Sn_As (next to 2 Ge and 1 Si) in a sheet of Ge3Si3P4As2 (1/6 substitution) was studied in GGA-PBE (remark: doubtful: it includes the strain energy of another functional's geometry), where its energy of substitution equals 1.14 eV.